First-principles data

DFT-PBEsol run on SrCuInS3 (space group P21/m, #11), (0 0 1) slab, film thickness 8.1 Å finished: EA = 4.34 eV
r²SCAN+D3(BJ)-ATM run on Cs2IrClBr5 (space group I4mm), (100) surface, 14.7 Å film finished: EA = 6.04 eV
TM run on NaLuSe2 (space group R-3m), (11-20) surface, 10.0 Å film finished: EA = 3.01 eV
DFT-HSE06 run on In2GaAl2As5 (space group Imm2), (010) surface, 8.3 Å film finished: EA = 3.84 eV
HSEsol run on Ga2AlP3 (space group Cc, #9), (0 1 0) slab, film thickness 11.6 Å finished: EA = 4.11 eV
DFT-HSE06 run on PbS (space group P63/mmc, #194), (11-20) slab, film thickness 10.2 Å finished: EA = 4.23 eV; vs measured: PbS (Fm-3m): electron affinity = 4.6 eV (300 K)
SCAN run on Ca2MgWN4 (space group Pmn21, #31), (1 1 0) slab, film thickness 9.5 Å finished: EA = 1.32 eV
DFT-r2SCAN run on NiWO4 (space group P21/c, #14), (0 0 1) slab, film thickness 10.0 Å finished: EA = 5.07 eV
HSEsol run on CsICl6 (space group R-3m, #166), (11-20) slab, film thickness 10.0 Å finished: EA = 4.65 eV
r²SCAN+SOC run on rutile SnO2 (space group P42/mnm), (101) surface, 13.3 Å film finished: EA = 6.14 eV; vs measured: SnO2 (P42/mnm): electron affinity = 4.8 eV
DFT (LDA) run on Cs2AgAuTe2 (space group P-6m2, #187), (11-20) slab, film thickness 7.1 Å finished: EA = 2.48 eV
DFT-HSE06 run on Sn2HfF8, neutral Sn vacancy in a sheet, 33-atom cell (remark: doubtful) finished: EA = 2.46 eV